compound  space group  case  method  plasma energy of the free electrons [eV]
cubic PdSn₂  Fm3̄m  wavelength: 633, thickness: 10  r2SCAN, from the optical spectrum  6.67